Simulation summary

SCAN run on RbCO [No. 69] finished: calculated energy band gap = 2.59 eV
PBEsol0+SOC run on TaNb3Sn2O12 [P1] finished: calculated energy band gap = 3.29 eV
hybrid DFT (HSE06) run on CaPtAl2, film, in (11-20) orientation,, about 9 Å thick (on the ordered crystal's own axes), with Ga for the outermost Al finished: calculated energy band gap = 0.00 eV
r²SCAN+D3(BJ) run on IrSF [No. 156], atomically thin sheet, 2 layers (remark: doubtful) finished: calculated energy band gap = 1.32 eV
hybrid DFT (HSE06) run on Sc3Pt2Ga3 [No. 189] finished: calculated energy band gap = 0.00 eV
rev-vdW-DF2 run on Mg2HfZn3 [No. 123], (101) face, 12.0 Å film finished: calculated energy band gap = 0.00 eV
DFT (r2SCAN) run on thortveitite-type Sc2Ge2O7 [C2/m] finished: calculated energy band gap = 5.07 eV
HISS run on calcium oxide [No. 194], (10-10) face, 10.3 Å film finished: calculated energy band gap = 4.36 eV; vs measured: bulk CaO (Fm-3m): band gap 7.0 eV
DFT-PBEsol run on TiPt2Al, (110) film, about 8 Å thick, with In for the outermost Al finished: calculated energy band gap = 0.00 eV
hybrid DFT (HSE06) run on MgVO3 [No. 63], (110) face, 14.0 Å film finished: calculated energy band gap = 3.53 eV
DFT-PBEsol run on RaAgPoF [No. 129], (100) face, 9.4 Å film finished: calculated energy band gap = 0.60 eV
HISS run on Co2Ni8Zn [C2/m], (100) surface, 6.1 Å film finished: calculated energy band gap = 0.00 eV